isobutane adsorbed on α-cristobalite SiO2(101) with 4.9 single silanols per nm², adsorbed as the whole molecule, 0.61 per square nanometre by r2SCAN+rVV10 (remark: this method missed its lab check) -> adsorption energy, negative when adsorption is favourable -0.36 eV
OH on an unpassivated Si(100) wafer surface, p(2×2) with buckled dimers, adsorbed as the whole molecule, 0.85 per square nanometre by ωB97M-V//r2SCAN+rVV10 (remark: the same calculation in r2SCAN+rVV10 missed its lab check) -> adsorption energy, negative when adsorption is favourable -4.49 eV